Calculated properties

Ta3VPd4 (space group I4mm) was studied in LDA (remark: doubtful: it includes the strain energy of another functional's geometry), where its formation energy referenced to the P4/nmm phases of TaPd and VPd equals 19.25 meV/atom.